DFT (r2SCAN) run on Ir2PtRu3Sn3Ti3 (Imm2) finished: E_form = -0.62 eV/atom